Calculated properties

optB88-vdW//rev-vdW-DF2 run on C6H6-precovered Mo(110) (1.1 C6H6 per nm²) with adsorbed NH2NH, periodic surface cell of 1.75 square nanometres (remark: the same calculation in rev-vdW-DF2 missed its lab check on clean surfaces) finished: formation energy (against NH3(g) and H2(g)) = -0.30 eV